{"compound": "(CH3)2NNH2* → CH3N(CH2)NH2* + H* on acac-precovered Ir(111) (3.1 acac/nm²)", "system": "1.61 nm² cell, acac: acetylacetonate", "method": "harmonic transition-state theory on optB88-vdW//rev-vdW-DF2", "remark": "the same calculation in rev-vdW-DF2 missed its lab check on clean surfaces' barriers; the layer has a lower arrangement that the search missed; the layer rearranges into a higher form than its reference, and a lower one may exist; the search may have missed a lower arrangement of the layer; may be too fast, as any rise to the separated fragments isn't counted", "200 °C forward rate constant, log10(k/s⁻¹)": -1.2, "300 °C forward rate constant, log10(k/s⁻¹)": 0.8, "400 °C forward rate constant, log10(k/s⁻¹)": 2.2, "log10 γ (reaction probability per gas-phase collision with the surface, no blocking by the layer, 300 °C)": -10.9}
{"compound": "reaction RhCp(CO)2* → Rh(CO)2* + (Cp)* on Rh(211) precovered with 7.9 O per nm²", "system": "lateral cell area: 1.78 nm²", "method": "harmonic transition-state theory on rev-vdW-DF2", "remark": "this method missed its lab check on clean surfaces' barriers; the layer rearranges into a higher form than its reference, and a lower one may exist; an adsorbate's ring lies on the surface, and has nearly left its metal; may be too fast, as any rise to the separated fragments isn't counted", "200 °C forward rate constant, log10(k/s⁻¹)": 6.4, "300 °C forward rate constant, log10(k/s⁻¹)": 7.6, "400 °C forward rate constant, log10(k/s⁻¹)": 8.5}
{"compound": "reaction Ru(dmbd)(CO)3* → Ru(dmbd)(CO)2* + CO* on Ru(10-15) precovered with 5.9 O per nm²", "system": "1.69 nm² cell, dmbd: 2,3-dimethylbutadiene", "method": "harmonic transition-state theory on r2SCAN+rVV10//rev-vdW-DF2", "remark": "the same calculation in rev-vdW-DF2 missed its lab check on clean surfaces' barriers; the search may have missed a lower arrangement of the layer; may be too fast, as any rise to the separated fragments isn't counted", "200 °C forward rate constant, log10(k/s⁻¹)": 12.1, "300 °C forward rate constant, log10(k/s⁻¹)": 12.3, "400 °C forward rate constant, log10(k/s⁻¹)": 12.4, "log10 γ (reaction probability per gas-phase collision with the surface, no blocking by the layer, 300 °C)": 0.0}
{"compound": "*MoCl4 → *MoCl3 + *Cl on Mo(321) predosed with oxygen to 10.8 atoms nm⁻²", "system": "lateral cell area: 1.11 nm²", "method": "harmonic transition-state theory on rev-vdW-DF2", "remark": "this method missed its lab check on clean surfaces' barriers; the layer rearranges into a higher form than its reference, and a lower one may exist; it may split as it lands; may be too fast, as any rise to the separated fragments isn't counted", "200 °C forward rate constant, log10(k/s⁻¹)": 8.9, "300 °C forward rate constant, log10(k/s⁻¹)": 9.6, "400 °C forward rate constant, log10(k/s⁻¹)": 10.1}